DFT results

At the DFT-r2SCAN level, Ca2Pt5AuAl4 (Cmmm) (+1.5% uniaxial strain along [001], other dimensions held) shows an applied uniaxial stress (σ > 0 for tension) of 4.117 GPa.